Calculated properties

Q: What does r2SCAN+rVV10 give for octafluorocyclobutane adsorbed on Si(111), with one CH3 on each top Si atom (coverage 0.87 per nm², intact)?
A: The shortest nonbonded distance from adsorbate F to surface H is 2.65 Å.